Computed values

r2SCAN predicts that TiHf₅C₆ (P3̄m1) has a unit-cell parameter a of 3.250 Å and a lattice constant c of 15.89 Å. LDA gives a (001)-oriented surface of AuMgSr (Pnma) (17.8-Å-thick slab) a calculated VBM–CBM gap of 0.00 eV. PET-MAD-S 1.6 (machine-learned potential) predicts that Tl₂PdBr₂Cl₄ (I4/mmm) has a formation energy from the elements of -0.89 eV per atom. PBEsol gives W at the Ti position in L12 Pd₃Ti (1 in every 8 substituted) a N(E) within ~0.4 eV of EF of 1.044 states/eV per atom. r2SCAN gives Cd at the Bi position in a sheet of Bi₂Sb₂S₃Te₃ (1 in every 4 substituted) (remark: doubtful) a cell spin magnetic moment of 1 μ_B. HSE06 predicts that a (111)-oriented film of ThCs₂I₆ (slab thickness of about 14 Å, indexed in the ordered cell, I atoms nearest the surface replaced with Cl) has a calculated VBM–CBM gap of 4.50 eV. HSE06 predicts that SnCo₄Mn₄Ti₄Ge₃ (P4̄3m) has a mixing enthalpy with respect to F4̄3m TiMnCoGe and F4̄3m TiMnCoSn of 17.13 meV/atom. vdW-DF-C09 predicts that a neutral Mo antisite on the Al site (14-fold site) in Al₃Mo₂V₂ (R3̄m) (28 atoms per supercell) has a N(E) within ~0.4 eV of EF of 0.681 states/eV per atom. r2SCAN gives Mn₃Nb₆O₁₁ (P3̄m1) (remark: not the ground state) a unit-cell parameter a of 6.080 Å and a lattice constant c of 7.628 Å. When it is measured, a = 6.08, c = 7.627 Å (single crystal, single-crystal X-ray diffraction). PBEsol gives Ag₈Cr (I4/mmm) a N(E) within ~0.2 eV of EF of 0.307 states/eV per atom, a spin polarisation in the vicinity of the Fermi level of -10.04 %, a GH of 35.60 GPa, a modulus of elasticity (Hill average) of 96.93 GPa, a c11 of 177.3 GPa and a c12 of 68.29 GPa. HSE06 gives Al₃Ga₃B₂P₈ (R3m) a calculated largest energy gap near the Fermi level of 1.616 eV and a calculated electronic gap between occupied and empty levels of 1.616 eV. HISS gives C at the B position (3-fold site) in Mn₂TaB₄ (Immm) (1 in every 20 substituted) a N(E) within ~0.4 eV of EF of 0.193 states/eV per atom, a spin polarisation in the vicinity of the Fermi level of 4.32 %, a cell spin magnetic moment of 29.07 μ_B and a largest single-site spin moment (m_max) of 3.203 μ_B.